DFT results

| Crystal | Symmetry | System | Method | Net p spin on the atom (in its PAW sphere) [electrons] |
|---|---|---|---|---|
| alpha-quartz SiO2 | P3221 | As on Si's site next to a vacancy of O, charge 0, spin 1/2, about C1 symmetry, nucleus: O with 1 Si at 1.60 Å and 1 As at 1.78 Å, 4.56 Å from the atom with the most spin | HSE06 | 0.057 |